We ran r2SCAN on trigonal Tl2TcF6 in P-3m1 (remark: doubtful: the average over energy may be far from the value at the Fermi level itself, and can even change the other way) and found that its near-Fermi-level density of states (DOS, window half-width ≈ 0.4 eV) is 0.927 states/eV per atom.
When Ru_Mg in cubic spinel MgV2O4 (site fraction 1/4) is calculated with r2SCAN (remark: not the ground state; doubtful: the cells may differ in a second way, such as a distortion that only some of them made, so their differences needn't come from the stated change), the near-Fermi-level density of states (DOS, window half-width ≈ 0.4 eV) is 0.502 states/eV per atom.
We ran optB88-vdW on Sn substituting for Al in ZrCu4Al in F-43m (1 in 4) and found that its near-Fermi-level density of states (DOS, window half-width ≈ 0.4 eV) is 0.628 states/eV per atom.
We ran optPBE-vdW on neutral Ni_Ru in rhombohedral RuNi3Si4 in R3 (32-atom host supercell) and found that its near-Fermi-level density of states (DOS, window half-width ≈ 0.4 eV) is 0.308 states/eV per atom.
We ran HISS on a neutral vanadium antisite on the Al site (site 2 of 2) in orthorhombic V12Al3Ge in Pmmm (32-atom host supercell) and found that its near-Fermi-level density of states (DOS, window half-width ≈ 0.4 eV) is 0.805 states/eV per atom.
We ran PBEsol on Al_Ga in monoclinic La3Ni4Ga2 in C2/m (site fraction 1/6) and found that its near-Fermi-level density of states (DOS, window half-width ≈ 0.4 eV) is 0.785 states/eV per atom.
We ran r2SCAN on a neutral Ca-on-Ba antisite in BaCa3Pd in Pm-3m (35-atom cell) and found that its near-Fermi-level density of states (DOS, window half-width ≈ 0.4 eV) is 0.813 states/eV per atom.
We ran r2SCAN on Ga_In in tetragonal Mg2HfIn in P4/mmm (site fraction 1/8) and found that its near-Fermi-level density of states (DOS, window half-width ≈ 0.4 eV) is 0.413 states/eV per atom.
We ran HSEsol on monoclinic TiSe2 in C2/m and found that its near-Fermi-level density of states (DOS, window half-width ≈ 0.4 eV) is 0.150 states/eV per atom.
When Ni_Zn (8-fold site) in tetragonal ordered Pd2ZnSn0.5Ge0.5 in P4/mmm (site fraction 1/8) is calculated with r2SCAN, the near-Fermi-level density of states (DOS, window half-width ≈ 0.4 eV) is 0.398 states/eV per atom.
We ran LDA on Mg substituting for Zn (site 2 of 2) in CaZn in P63/mmc (1 in 16) and found that its near-Fermi-level density of states (DOS, window half-width ≈ 0.4 eV) is 0.778 states/eV per atom.
We ran r²SCAN+SOC on tetragonal Nb8V in I4/mmm and found that its near-Fermi-level density of states (DOS, window half-width ≈ 0.4 eV) is 1.396 states/eV per atom.
We ran PBEsol on rhombohedral SrMg9Y2 in R-3m and found that its near-Fermi-level density of states (DOS, window half-width ≈ 0.4 eV) is 0.854 states/eV per atom.
We ran HISS on Hf_Sc in orthorhombic ScTiCu4Al2 in Fddd (site fraction 1/4) and found that its near-Fermi-level density of states (DOS, window half-width ≈ 0.4 eV) is 0.246 states/eV per atom.
We ran BEEF-vdW on monoclinic ordered Zr2.5Ti0.5Pt2Ni in Pm and found that its near-Fermi-level density of states (DOS, window half-width ≈ 0.4 eV) is 0.815 states/eV per atom.
We ran r²SCAN+D3(BJ) on Y_Pt (site 2 of 3) in tetragonal Pt3Al in P4/mbm (site fraction 1/24) and found that its near-Fermi-level density of states (DOS, window half-width ≈ 0.4 eV) is 0.416 states/eV per atom.
We ran HSE06 on P_C in hexagonal ordered Nb2CSi0.5Ge0.5 in P-6m2 (site fraction 1/8) and found that its near-Fermi-level density of states (DOS, window half-width ≈ 0.4 eV) is 0.297 states/eV per atom.
We ran vdW-DF2 on neutral O_i in tetragonal LaCoGeN in P4/nmm (32-atom host supercell) and found that its near-Fermi-level density of states (DOS, window half-width ≈ 0.4 eV) is 0.403 states/eV per atom.
When Y substituting for Zr in Zr2ZnGa3 in R-3m (1 in 8) is calculated with r²SCAN+SOC, the near-Fermi-level density of states (DOS, window half-width ≈ 0.4 eV) is 0.446 states/eV per atom.
We ran r²SCAN+rVV10 on neutral V_Ru in tetragonal RuIr3 in P4/mmm (32-atom host supercell) and found that its near-Fermi-level density of states (DOS, window half-width ≈ 0.4 eV) is 0.915 states/eV per atom.
We ran SOGGA on tetragonal ordered Y2Hf0.5Ti0.5IrSi2 in I-42m (remark: doubtful) and found that its near-Fermi-level density of states (DOS, window half-width ≈ 0.4 eV) is 0.808 states/eV per atom and its largest local magnetic moment (spin contribution) is 0.000 μB.
When Ni_Pd (14-fold site) in trigonal Mg2Pd4In3 in P-3m1 (site fraction 1/16) is calculated with HSE06, the near-Fermi-level density of states (DOS, window half-width ≈ 0.4 eV) is 0.292 states/eV per atom.
We ran r²SCAN+SOC on neutral V_Nb in tetragonal NbCuAl in I4mm (27-atom host supercell) and found that its near-Fermi-level density of states (DOS, window half-width ≈ 0.4 eV) is 0.416 states/eV per atom.
When neutral antisite W on the Br sublattice (site 1 of 2) in Cs$_{2}$WClBr$_{5}$ in I4mm (supercell of 36 atoms) is calculated with r2SCAN, the near-Fermi-level density of states (DOS, window half-width ≈ 0.4 eV) is 0.658 states/eV per atom.
When neutral V_Rh (next to 12 Rh) in hexagonal Rh3Cu in P-6m2 (36-atom host supercell) is calculated with PBEsol (remark: doubtful: the average over energy may be far from the value at the Fermi level itself, and can even change the other way), the near-Fermi-level density of states (DOS, window half-width ≈ 0.4 eV) is 1.418 states/eV per atom.
When neutral Li_i in orthorhombic MgCuSb in Cmc21 (24-atom host supercell) is calculated with rVV10, the near-Fermi-level density of states (DOS, window half-width ≈ 0.4 eV) is 0.217 states/eV per atom.
When Ga_Si (site 3 of 5) in monoclinic Si5C in P2/m (site fraction 1/20) is calculated with r2SCAN, the near-Fermi-level density of states (DOS, window half-width ≈ 0.4 eV) is 0.146 states/eV per atom.
When neutral V_W (site 2 of 2) in trigonal NbW2SnS8 in P3m1 (36-atom host supercell) is calculated with HSE06, the near-Fermi-level density of states (DOS, window half-width ≈ 0.4 eV) is 0.203 states/eV per atom.
We ran PBEsol on Au_Pd (13-fold site) in tetragonal Zr3Pd2Zn in P4mm (site fraction 1/8) and found that its near-Fermi-level density of states (DOS, window half-width ≈ 0.4 eV) is 0.770 states/eV per atom.
When hexagonal Ti3Se4 in P63/m is calculated with r²SCAN+rVV10, the near-Fermi-level density of states (DOS, window half-width ≈ 0.4 eV) is 0.577 states/eV per atom.
We ran r2SCAN on Fe_Cu in orthorhombic CuInCrS4 in Imma (site fraction 1/4) and found that its near-Fermi-level density of states (DOS, window half-width ≈ 0.4 eV) is 0.382 states/eV per atom, its near-EF spin polarization is 50.43 %, its total spin magnetic moment of the cell is 15.01 μB and its largest local magnetic moment (spin contribution) is 3.640 μB.
When Cd_Ga in orthorhombic Sr5Au2Ga in Fmmm (site fraction 1/4) is calculated with r2SCAN, the near-Fermi-level density of states (DOS, window half-width ≈ 0.4 eV) is 0.728 states/eV per atom.